Simulation summary

PBE predicts that cubic MoCo2 (space group #227) has a density of 9.766 g/cm³, a mean distance to the nearest neighbour of 2.477 Å and a mean distance from Mo to its 16 nearest neighbours of 2.777 Å.
PBEsol predicts that tetragonal La8Sn5Pb (space group #82) has a density of 6.994 g/cm³, a mean distance to the nearest neighbour of 3.225 Å, a lattice constant a of 9.678 Å, a lattice constant c of 9.694 Å, a mean distance from Pb to its 8 nearest neighbours of 3.373 Å and a mean distance from Sn to its 8 nearest neighbours of 3.352 Å.
PBE+D3(BJ) gives tetragonal La3YO4I4 (space group #107) a density of 5.913 g/cm³, a mean distance to the nearest neighbour of 2.675 Å, a lattice constant a of 5.776 Å, a lattice constant c of 18.13 Å, a mean distance from La to its 4 nearest neighbours of 2.386 Å and a mean distance from Y to its 4 nearest neighbours of 2.251 Å.
PBEsol predicts that monoclinic HfGeSn4N8 (space group #6) has a density of 6.292 g/cm³, a mean distance to the nearest neighbour of 1.978 Å, a lattice constant a of 8.412 Å, a lattice constant b of 3.393 Å, a lattice constant c of 8.708 Å and a β of the conventional cell of 117.1 °.
PBE gives CdHgSb2S4Cl2 (space group Pmn21) a density of 5.042 g/cm³, a mean distance to the nearest neighbour of 2.541 Å, a lattice constant a of 4.010 Å, a lattice constant b of 9.266 Å, a lattice constant c of 13.39 Å and a mean distance from Cd to its 6 nearest neighbours of 2.736 Å.
PBE+D3(BJ) gives hexagonal Re3WS4Se4 (space group #187) a density of 9.100 g/cm³, a mean distance to the nearest neighbour of 2.468 Å, a lattice constant a of 3.161 Å, a lattice constant c of 25.02 Å, a mean distance from W to its 6 nearest neighbours of 2.411 Å and a mean distance from Re to its 6 nearest neighbours of 2.490 Å.
PBE gives tetragonal CaZn5B2N6 (space group #139) a density of 4.867 g/cm³, a mean distance to the nearest neighbour of 1.759 Å, a lattice constant a of 4.541 Å, a lattice constant c of 15.64 Å, a mean distance from Ca to its nearest neighbour of 2.271 Å and a mean distance from Zn to its nearest neighbour of 2.047 Å.
PBEsol gives hexagonal Al3InN4 (space group #186) a density of 4.516 g/cm³, a mean distance to the nearest neighbour of 1.928 Å, a lattice constant a of 6.418 Å, a lattice constant c of 5.191 Å, a mean distance from Al to its 4 nearest neighbours of 1.908 Å and a mean distance from In to its 4 nearest neighbours of 2.130 Å.
PBE gives trigonal LiAgI2O6 (space group #143) a density of 4.565 g/cm³, a mean distance to the nearest neighbour of 1.922 Å, a lattice constant a of 5.736 Å, a lattice constant c of 5.932 Å, a mean distance from Li to its 6 nearest neighbours of 2.249 Å and a mean distance from Ag to its 6 nearest neighbours of 2.449 Å.
PBEsol predicts that LiAgNb2N3F3 (space group C2) has a density of 5.151 g/cm³, a mean distance to the nearest neighbour of 1.939 Å, a lattice constant a of 9.192 Å, a lattice constant b of 5.793 Å, a lattice constant c of 5.743 Å and a β of the conventional cell of 122.6 °.
r2SCAN predicts that monoclinic Cd2Hg2SeTe3 (space group #8) has a density of 6.664 g/cm³, a mean distance to the nearest neighbour of 2.757 Å, a lattice constant a of 16.92 Å, a lattice constant b of 4.586 Å, a lattice constant c of 7.883 Å and a β of the conventional cell of 117.6 °.
PBE gives orthorhombic MgZnSnO4 (space group #26) a density of 5.426 g/cm³, a mean distance to the nearest neighbour of 1.979 Å, a lattice constant a of 3.237 Å, a lattice constant b of 5.294 Å, a lattice constant c of 9.730 Å and a mean distance from Mg to its 6 nearest neighbours of 2.215 Å.
PBE gives tetragonal HfTiSiGeO8 (space group #119) a density of 5.774 g/cm³, a mean distance to the nearest neighbour of 1.758 Å, a lattice constant a of 6.520 Å, a lattice constant c of 6.156 Å, a mean distance from Si to its 4 nearest neighbours of 1.637 Å and a mean distance from Ge to its 4 nearest neighbours of 1.762 Å.
PBEsol predicts that cubic Al4As3P (space group #215) has a density of 3.393 g/cm³, a mean distance to the nearest neighbour of 2.414 Å, a lattice constant a of 5.625 Å, a mean distance from As to its 4 nearest neighbours of 2.451 Å and a mean distance from P to its 4 nearest neighbours of 2.392 Å.
PBEsol gives hexagonal ZrFe6Si5Ge (space group #187) (remark: not the ground state) a density of 6.665 g/cm³, a mean distance to the nearest neighbour of 2.410 Å, a lattice constant a of 4.869 Å, a lattice constant c of 7.758 Å, a mean distance from Ge to its 6 nearest neighbours of 2.417 Å and a mean distance from Si to its 6 nearest neighbours of 2.443 Å.
LDA predicts that tetragonal LaY2BiSe4 (space group #123) has a density of 6.931 g/cm³, a mean distance to the nearest neighbour of 2.932 Å, a lattice constant a of 5.864 Å, a lattice constant c of 5.865 Å, a mean distance from Y to its 6 nearest neighbours of 2.932 Å and a mean distance from Bi to its 6 nearest neighbours of 2.932 Å.
PBE gives tetragonal Pb2SeS (space group #123) a density of 7.605 g/cm³, a mean distance to the nearest neighbour of 3.061 Å, a mean distance from S to its 6 nearest neighbours of 3.061 Å and a mean distance from Se to its 6 nearest neighbours of 3.061 Å.
PBEsol gives BaSr2ZrTi2O9 (space group P-3m1) a density of 5.580 g/cm³, a mean distance to the nearest neighbour of 2.133 Å, a lattice constant a of 5.652 Å, a lattice constant c of 6.922 Å, a mean distance from Ba to its 12 nearest neighbours of 2.831 Å and a mean distance from Sr to its 12 nearest neighbours of 2.824 Å.
PBEsol gives orthorhombic BaSrZn2O2S2 (space group #38) a density of 5.211 g/cm³, a mean distance to the nearest neighbour of 2.246 Å, a lattice constant a of 5.952 Å, a lattice constant b of 3.852 Å, a lattice constant c of 12.56 Å and a mean distance from Sr to its 4 nearest neighbours of 2.716 Å.
PBEsol gives monoclinic In2GaAlP4 (space group #8) a density of 4.122 g/cm³, a mean distance to the nearest neighbour of 2.404 Å, a lattice constant a of 13.26 Å, a lattice constant b of 4.001 Å, a lattice constant c of 6.942 Å and a β of the conventional cell of 99.91 °.
PBE predicts that monoclinic BaPbSO5 (space group #8) has a density of 5.318 g/cm³, a mean distance to the nearest neighbour of 1.817 Å, a lattice constant a of 14.35 Å, a lattice constant b of 5.900 Å, a lattice constant c of 7.439 Å and a β of the conventional cell of 115.1 °.
PBEsol predicts that HfZrO4 (space group P21) has a density of 8.059 g/cm³, a mean distance to the nearest neighbour of 2.075 Å, a lattice constant a of 5.103 Å, a lattice constant b of 5.187 Å, a lattice constant c of 5.269 Å and a β of the conventional cell of 99.58 °.
PBE predicts that triclinic Al5SbP3As (space group #1) has a density of 3.068 g/cm³, a mean distance to the nearest neighbour of 2.426 Å, a lattice constant a of 5.691 Å, a lattice constant b of 6.957 Å, a lattice constant c of 6.967 Å and a mean distance from P to its 4 nearest neighbours of 2.401 Å.
PBE gives rhombohedral SnGe3 (space group #160) a density of 5.181 g/cm³, a mean distance to the nearest neighbour of 2.547 Å, a lattice constant a of 4.238 Å, a lattice constant c of 20.81 Å and a mean distance from Ge to its 4 nearest neighbours of 2.582 Å.
PBE predicts that monoclinic MoTaV2O8 (space group #8) has a density of 5.494 g/cm³, a mean distance to the nearest neighbour of 1.897 Å, a lattice constant a of 12.41 Å, a lattice constant b of 3.853 Å, a lattice constant c of 6.689 Å and a β of the conventional cell of 106.8 °.
PBEsol gives monoclinic Li4C2SO5 (space group #5) a density of 2.078 g/cm³, a mean distance to the nearest neighbour of 1.537 Å, a lattice constant a of 8.893 Å, a lattice constant b of 5.236 Å, a lattice constant c of 6.225 Å and a β of the conventional cell of 115.4 °.
PBE gives SnSiGe2O8 (space group P-1) a density of 6.282 g/cm³, a mean distance to the nearest neighbour of 1.860 Å, a lattice constant a of 4.794 Å, a lattice constant b of 4.821 Å, a lattice constant c of 4.836 Å and a mean distance from Sn to its 6 nearest neighbours of 2.162 Å.
PBE gives orthorhombic In2H2ClF3 (space group #69) a density of 3.635 g/cm³, a mean distance to the nearest neighbour of 2.052 Å, a lattice constant a of 7.411 Å, a lattice constant b of 8.502 Å, a lattice constant c of 9.400 Å and a mean distance from F to its 2 nearest neighbours of 2.142 Å.
PBEsol predicts that tetragonal MgHfAs2 (space group #122) has a density of 5.408 g/cm³, a mean distance to the nearest neighbour of 2.582 Å, a lattice constant a of 6.049 Å, a lattice constant c of 11.84 Å and a mean distance from Hf to its 4 nearest neighbours of 2.563 Å.
PBE predicts that monoclinic ScAlN2 (space group #5) has a density of 4.123 g/cm³, a mean distance to the nearest neighbour of 2.082 Å, a lattice constant a of 5.314 Å, a lattice constant b of 9.119 Å, a lattice constant c of 5.311 Å and a β of the conventional cell of 110.2 °.
PBEsol predicts that orthorhombic Rb3TlGa4Se4Te4 (space group #21) has a density of 5.491 g/cm³, a mean distance to the nearest neighbour of 2.730 Å, a lattice constant a of 11.56 Å, a lattice constant b of 12.10 Å, a lattice constant c of 6.771 Å and a mean distance from Tl to its 10 nearest neighbours of 3.504 Å.
r2SCAN gives monoclinic TiSn2O6 (space group #5) a density of 5.521 g/cm³, a mean distance to the nearest neighbour of 1.917 Å, a lattice constant a of 10.06 Å, a lattice constant b of 4.004 Å, a lattice constant c of 6.143 Å and a β of the conventional cell of 112.0 °.